bare monoclinic HfO2(001), surface O atom (bonded to 2 Hf; level with the adsorbate-free surface's top heavy atom) beside reacted Cl2 (split into Cl (on Hf) and Cl (on O)), coverage 0.95 per nm² / r2SCAN ΔSCF on r2SCAN+rVV10 geometries (remark: its lab check passed, but had no case like this; the surface is metastable, as it has a lower form; other products may be lower) / O 1s core-level binding energy (CLBE, from the surface's pre-adsorption vacuum level, aligned to one measured peak) 535.03 eV / O 1s chemical shift referenced to the substrate's own O 1s line -1.01 eV / initial-state contribution to the O 1s core-level shift relative to the substrate peak -1.06 eV / screening component of the substrate-referenced oxygen 1s binding-energy shift 0.05 eV
amorphous SiO2 with 4.1 OH per nm², surface O atom (bonded to Si, and to Hf of the adsorbate; 0.7 Å below the adsorbate-free surface's top heavy atom) beside reacted Hf(OiPr)4 (split into C9H21HfO3 (on O) and C3H7O (on Si)), coverage 0.34 per nm² / HSE06 ΔSCF on r2SCAN+rVV10 geometries (remark: its lab check passed, but had no case like this; one small patch, and a learned potential made the glass; the surface is metastable, as it has a lower form; other products may be lower) / O 1s core-level binding energy (CLBE, from the surface's pre-adsorption vacuum level, aligned to one measured peak) 536.11 eV / O 1s chemical shift referenced to the substrate's own O 1s line -2.06 eV
chlorinated α-Al2O3(0001), with 5.1 terminal Cl and 5.1 bridging OH per nm², surface O atom (bonded to 3 Al, and to Si of the adsorbate; 2.8 Å below the adsorbate-free surface's top heavy atom; one of 2 alike) beside the adsorbed product of the step O-H* + SiH2(NEt2)2 → O-SiH2(NEt2)* + HNEt2, coverage 0.73 per nm² / HSE06 ΔSCF on r2SCAN+rVV10 geometries (remark: its lab check passed, but had no case like this; the product may have lower forms) / O 1s core-level binding energy (CLBE, from the surface's pre-adsorption vacuum level, aligned to one measured peak) 538.44 eV / O 1s chemical shift referenced to the substrate's own O 1s line 0.37 eV